Q: What does r²SCAN give for TiTa6W2 (C2/m, #12)?
A: The partial DOS of Ti 3d states at EF per eV and Ti atom is 1.04, the partial DOS of Ta 5d states at EF per eV and Ta atom is 0.85 and the partial DOS of W 5d states at EF per eV and W atom is 0.62.

Task: estimate the r²SCAN result for zinc sulfate (I-4, #82).
Answer: in-plane (ab) electron effective mass 0.60 m₀ and electron effective mass along c 0.56 m₀

Task: estimate the r²SCAN result for Sc4Co2IrCu (R-3m, #166).
Answer: per-atom electron population of the occupied Cu(3d) states 9.7 and occupied Cu 3d band center relative to the Fermi level -3.46 eV

Task: estimate the r²SCAN result for Sc6SnAs2Te3 (C2/m, #12).
Answer: interband part of Im ε(ω) at a photon energy of 0.5 eV 13, interband part of Im ε(ω) at a photon energy of 0.75 eV 6.9, interband part of Im ε(ω) at a photon energy of 1 eV 9.6, interband part of Im ε(ω) at a photon energy of 1.25 eV 12, interband part of Im ε(ω) at a photon energy of 1.5 eV 12 and interband part of Im ε(ω) at a photon energy of 2 eV 10

Task: estimate the r²SCAN result for Zr2NbRu5Si2 (P4/mbm, #127).
Answer: V/N 15.4 Å³ per atom

Task: estimate the r²SCAN+rVV10 result for Bi10Te3 (R-3m, #166).
Answer: ρλ along the worst axis 446 ×10⁻¹⁶ Ω m²

Q: What does r²SCAN+rVV10 give for TaClF8 (Pcca, #54)?
A: The Cl NQCC (absolute value) is 156 MHz and the highest zero-field quadrupole resonance frequency of the Cl nuclei is 78.2 MHz.

Q: What does r²SCAN+rVV10 give for C2H12Br4HgN2O (P21/m)?
A: The mh* (∥ b) is 3.1 m₀, the effective hole mass 10° away from the [101] direction is 6.7 m₀ and the effective hole mass 5° away from the [10−1] direction is 23 m₀.

Task: estimate the r²SCAN result for Sc3Hg4Cd (R-3m, #166).
Answer: reflectance dip wavelength 420 nm and reflectance at the dip minimum 47 %

Task: estimate the r²SCAN result for Ba4Pd3Au (Pmm2, #25).
Answer: elastic stiffness C11 54.2 GPa, elastic stiffness C12 27.1 GPa, elastic stiffness C13 22.5 GPa, elastic stiffness C22 51.0 GPa, elastic stiffness C23 26.4 GPa and elastic stiffness C33 45.4 GPa

Q: What does r²SCAN give for Na4SeO5 (I4, #79)?
A: The m*_DOS (electrons) is 0.58 m₀, the conduction band effective density of states Nc at 300 K is 1.1e+19 per cm³, the energy distance from the lowest conduction band to the next is 4.22 eV, the hole effective mass is 21 m₀, the effective hole mass for density of states calculations is 26 m₀ and the effective valence band density of states (300 K) is 3.3e+21 per cm³.

Task: estimate the r²SCAN result for RbCu3S2 (C2/m, #12).
Answer: ratio of bulk to shear moduli (K/G) 2.25, longitudinal acoustic velocity 3.92 km/s, transverse wave speed cT 2.07 km/s, average sound velocity 2.32 km/s, θD 260 K and κ_min 0.64 W/mK